Q: What does r²SCAN+rVV10 give for ordered Cd0.6Zn0.4Te0.2Se0.8 (space group Imm2)?
A: The r.m.s. amplitude of vibration of cadmium parallel to the a axis at 298 K is 0.150 Å, the rms displacement of Cd along the b axis at 298 K is 0.141 Å, the √⟨u_c²⟩ of Cd at 298 K is 0.156 Å, the r.m.s. amplitude of vibration of zinc parallel to the a axis at 298 K is 0.127 Å, the rms displacement of Zn along the b axis at 298 K is 0.125 Å and the √⟨u_c²⟩ of Zn at 298 K is 0.126 Å.

Q: What does r²SCAN give for barium neptunium rhenium nitride (Ba3NpRe2N8) (space group P-3m1)?
A: The formation energy from the elements is -1.05 eV per atom.

Q: What does HSE06 with spin–orbit coupling give for CuCoZrS4 (space group Imma)?
A: The conductivity-to-relaxation-time ratio (undoped, a direction, 600 K) is 0.0019 ×10¹⁸ per Ω m s, the conductivity-to-relaxation-time ratio (undoped, a direction, 900 K) is 0.063 ×10¹⁸ per Ω m s, the intrinsic b-axis conductivity per unit relaxation time (σb/τ) at T = 600 K is 0.0015 ×10¹⁸ per Ω m s, the intrinsic b-axis conductivity per unit relaxation time (σb/τ) at T = 900 K is 0.048 ×10¹⁸ per Ω m s, the c-axis electrical conductivity per relaxation time σ/τ of the undoped material at 600 K is 0.00061 ×10¹⁸ per Ω m s and the c-axis electrical conductivity per relaxation time σ/τ of the undoped material at 900 K is 0.024 ×10¹⁸ per Ω m s.

Task: estimate the DD-RSH-CAM result for N replacing Se (N_Se) in CuGa2AsSe2 (space group I-4m2).
Answer: (0/-1) level relative to the valence band maximum 0.63 eV and (0/-1) level's depth below the conduction band minimum 0.56 eV

Q: What does r²SCAN give for yttrium gold carbide (Y2AuC) (space group P63/mmc)?
A: The Vzz(Au) is 15.9 ×10²¹ V/m², the Au quadrupolar asymmetry parameter ηQ is 0.00, the modulus of the gold nuclear quadrupole coupling e²Qq/h is 210 MHz and the highest pure quadrupole resonance frequency of gold is 105 MHz.

Q: What does r²SCAN give for Nb2OsPtSn2 (space group I-42d)?
A: The Vzz(Os) is 2.42 ×10²¹ V/m² and the Os quadrupolar asymmetry parameter ηQ is 0.00.

Task: estimate the r²SCAN+rVV10 result for strontium yttrium gold selenide (SrYAuSe3) (space group C2/m).
Answer: Vzz(Au) 12.2 ×10²¹ V/m², Au quadrupolar asymmetry parameter ηQ 0.21, modulus of the gold nuclear quadrupole coupling e²Qq/h 161 MHz and highest pure quadrupole resonance frequency of gold 81.0 MHz

Q: What does HSE give for the Sb(3d5/2) photoemission peak of ordered InSb0.25As0.75 (space group P-43m)?
A: The Fermi-referenced EB is 524.53 eV.

Q: What does r²SCAN give for Au-197 Mossbauer data on Ca-Au-Al compound CaAu4Al2 (space group I4/mmm)?
A: The Au quadrupole splitting is 1.74 mm/s, the Vzz(Au) is 16.2 ×10²¹ V/m² and the Au quadrupolar asymmetry parameter ηQ is 0.32.

Task: estimate the r²SCAN result for uranium iron silicide (UFe5Si3) (space group P4/mmm).
Answer: mean U Bader volume 19.7 Å3, mean Fe Bader volume 11.6 Å3 and mean Si Bader volume 14.7 Å3

Q: What does r²SCAN with spin–orbit coupling give for the Y-Cr-Ir compound Y2CrIr3 (space group R-3m)?
A: The MAE per unit volume is 2.23 MJ/m³ and the magnetocrystalline anisotropy (MCA) is 1.5 meV per magnetic atom.

Q: What does r²SCAN give for Ir-193 Mossbauer data on Sc-Ni-Ir-Cu compound Sc4NiIrCu2 (space group R-3m)?
A: The Ir quadrupole splitting is -0.31 mm/s, the Vzz(Ir) is -2.01 ×10²¹ V/m² and the Ir quadrupolar asymmetry parameter ηQ is 0.00.

Q: What does r²SCAN give for ordered ZnGe0.5Si0.5N2 (space group P21)?
A: The n for E ∥ (θ = 64° from z, φ = 0° from x) is 2.250, the n for E ∥ (θ = 26° from z, φ = 180° from x) is 2.263 and the index of refraction for b-polarized light is 2.275.

Q: What does r²SCAN with spin–orbit coupling give for n-type conduction in ordered MgTe0.8Se0.2 (space group P3m1)?
A: The thermopower S with 1e+18 carriers/cm³ at 900 K is -442 μV K⁻¹, the thermopower S with 1e+19 carriers/cm³ at 900 K is -245 μV K⁻¹ and the thermopower S with 1e+20 carriers/cm³ at 900 K is -71 μV K⁻¹.

Task: estimate the r²SCAN result for Au-197 Mossbauer data on Ca-Pt-Au compound Ca6Pt2Au (space group Immm).
Answer: Au quadrupole splitting 0.27 mm/s, Vzz(Au) 2.56 ×10²¹ V/m² and Au quadrupolar asymmetry parameter ηQ 0.13

Q: What does r²SCAN with HSE06 band edges give for Ni replacing W (Ni_W) in Na3Ag3W2O6F6 (space group R-3) (in equilibrium with the phases into which the crystal would decompose)?
A: The formation energy at the VBM for charge state -4 is 13.66 eV.

Q: What does r²SCAN give for the Ni-Pt-Cu compound Ni6PtCu5 (space group Immm)?
A: The Vzz(Pt) is -4.28 ×10²¹ V/m² and the Pt quadrupolar asymmetry parameter ηQ is 0.90.

Task: estimate the r²SCAN result for amorphous Ga0.5Ge0.5O1.5N0.17 on 4H-SiC (remark: a learned potential made the glass).
Answer: ε∞ of the gate dielectric 3.101

Task: estimate the r²SCAN with spin–orbit coupling result for the Fe-Co compound Fe5Co (space group P2/m).
Answer: MAE per unit volume 0.10 MJ/m³, magnetocrystalline anisotropy (MCA) 0.0075 meV per magnetic atom, magnetocrystalline anisotropy field μ₀H_A 0.10 T, magnetic hardness parameter √(K/(μ₀M_s²)) 0.14 and upper limit of the energy product 199 kJ/m³

Q: What does r²SCAN give for the Mg-Ir compound MgIr4 (space group I4/m)?
A: The Vzz(Ir) is 7.44 ×10²¹ V/m² and the Ir quadrupolar asymmetry parameter ηQ is 0.67.

Task: estimate the r²SCAN with spin–orbit coupling result for AcFeTeO6 (space group P-31c).
Answer: Fe orbital moment for magnetization along [104] 0.014 Bohr magnetons and orbital magnetic moment of iron with spins along [1 0 −0.06] 0.014 Bohr magnetons

Q: What does r²SCAN give for Au-197 Mossbauer data on lanthanum gold silicide (La2AuSi2) (space group C2/m)?
A: The Au quadrupole splitting is 3.65 mm/s, the Vzz(Au) is 34.3 ×10²¹ V/m² and the Au quadrupolar asymmetry parameter ηQ is 0.14.

Task: estimate the r²SCAN result for the Pd-Au-Ga compound Pd4AuGa (space group Cmmm).
Answer: Vzz(Au) -8.47 ×10²¹ V/m², Au quadrupolar asymmetry parameter ηQ 0.07, modulus of the gold nuclear quadrupole coupling e²Qq/h 112 MHz and highest pure quadrupole resonance frequency of gold 56.0 MHz

Q: What does r²SCAN give for the Ca-Pt-Au-Al compound Ca2PtAuAl4 (space group Amm2)?
A: The Vzz(Pt) is 11.4 ×10²¹ V/m², the Pt quadrupolar asymmetry parameter ηQ is 0.85, the Vzz(Au) is -9.55 ×10²¹ V/m², the Au quadrupolar asymmetry parameter ηQ is 0.71, the modulus of the gold nuclear quadrupole coupling e²Qq/h is 126 MHz and the highest pure quadrupole resonance frequency of gold is 68.2 MHz.